First-principles data

When hexagonal TiTe in P-6m2, #187 is calculated with r2SCAN, the near-Fermi-level density of states (DOS, window half-width ≈ 0.4 eV) is 0.505 states/eV per atom. We ran PBEsol on MnAg4ZnAl2 in P4/mmm and found that its near-Fermi-level density of states (DOS, window half-width ≈ 0.4 eV) is 0.371 states/eV per atom, its spin polarisation of the electronic states near the Fermi level is -22.75 % and its maximum local spin moment is 3.548 μB.